Calculated properties

[HISS+SOC] triclinic CaSb2F12 (space group P-1), two-dimensional (2D) nanosheet, N = 2 layers: theoretical smallest valence-to-conduction band gap at the same k-point = 8.777 eV
[mTASK] trigonal Al2In2NP3(11-20) surface (space group P3m1), 7.7 Å thin film: EA = 3.37 eV
[HSE06] rhombohedral Ga4InP5(11-20) surface (space group R3m), 5.9 Å thin film: theoretical electronic band gap = 1.13 eV
[HSE06] TaRh (space group P4/mmm), (101) surface, 9.1 Å film (remark: doubtful: the cells may differ in a second way, such as a distortion that only some of them made, so their differences needn't come from the stated change): density of states within about 0.2 eV of the Fermi energy = 0.617 states/eV per atom